[r2SCAN + SOC] NaCl-type HoAs (remark: The undoped crystal's own electrons and holes change the coefficient by 10 μV/K or more up to 10²⁰ per cm³ at 300 K, up to 10²¹ at 600 K and up to 10²¹ at 900 K, and the second set's often at heavier doping and lower temperature too. Those values, of which some even have their sign reversed, hang on the overlap, and on giving electrons and holes the same relaxation time. r2SCAN can close a real gap. In the DFT code and without spin-orbit coupling, HSE06 gives these bands no gap): thermopower of the undoped material at 300 K assuming DOS-proportional scattering = -6 uV/K, thermopower of the undoped material at 600 K assuming DOS-proportional scattering = -11 uV/K, thermopower of the undoped material at 900 K assuming DOS-proportional scattering = -14 uV/K
[r2SCAN + SOC] Pt₅GaP in No. 123 (remark: The undoped crystal's own electrons and holes change the coefficient by 10 μV/K or more up to 10²⁰ per cm³ at 300 K, up to 10²¹ at 600 K and up to 10²¹ at 900 K, and the second set's often at heavier doping and lower temperature too. Those values, of which some even have their sign reversed, hang on the overlap, and on giving electrons and holes the same relaxation time. r2SCAN can close a real gap. HSE06 gives these bands no gap): thermopower of the undoped material at 300 K assuming DOS-proportional scattering = 4 uV/K, thermopower of the undoped material at 600 K assuming DOS-proportional scattering = 7 uV/K, thermopower of the undoped material at 900 K assuming DOS-proportional scattering = 8 uV/K
[HSE06 + SOC] ScAl₂CON in No. 166: thermopower of the undoped material at 600 K assuming DOS-proportional scattering = 250 uV/K, thermopower of the undoped material at 900 K assuming DOS-proportional scattering = 254 uV/K
[r2SCAN + SOC] BiAsSe₃ in No. 11 (remark: The undoped crystal's own electrons and holes change the coefficient by 10 μV/K or more up to 10¹⁸ per cm³ at 300 K, up to 10¹⁹ at 600 K and up to 10²⁰ at 900 K, and the second set's often at heavier doping and lower temperature too. Those values hang on the gap, and on giving electrons and holes the same relaxation time. r2SCAN usually makes a gap too narrow. HSE06 gives these bands a gap of 0.30 eV): thermopower of the undoped material at 300 K assuming DOS-proportional scattering = -39 uV/K, thermopower of the undoped material at 600 K assuming DOS-proportional scattering = 49 uV/K, thermopower of the undoped material at 900 K assuming DOS-proportional scattering = 33 uV/K
[HSE06 + SOC] CdGa₄As₄S in No. 160: thermopower of the undoped material at 600 K assuming DOS-proportional scattering = -980 uV/K, thermopower of the undoped material at 900 K assuming DOS-proportional scattering = -655 uV/K
[HSE06 + SOC] AgAuP₃ in No. 12: thermopower of the undoped material at 300 K assuming DOS-proportional scattering = -470 uV/K, thermopower of the undoped material at 600 K assuming DOS-proportional scattering = -314 uV/K, thermopower of the undoped material at 900 K assuming DOS-proportional scattering = -258 uV/K
[r2SCAN + SOC] Cu(C₄H₄N₂)(SCN) in No. 4: thermopower of the undoped material at 900 K assuming DOS-proportional scattering = 874 uV/K
[r2SCAN + SOC] Bi₂GeSe₄ in No. 160 (remark: The undoped crystal's own electrons and holes change the coefficient by 10 μV/K or more up to 10¹⁹ per cm³ at 300 K, up to 10²⁰ at 600 K and up to 10²⁰ at 900 K, and the second set's often at heavier doping and lower temperature too. Those values, of which some even have their sign reversed, hang on the overlap, and on giving electrons and holes the same relaxation time. r2SCAN can close a real gap. HSE06 gives these bands a gap of 0.03 eV): thermopower of the undoped material at 300 K assuming DOS-proportional scattering = 10 uV/K, thermopower of the undoped material at 600 K assuming DOS-proportional scattering = -35 uV/K, thermopower of the undoped material at 900 K assuming DOS-proportional scattering = -49 uV/K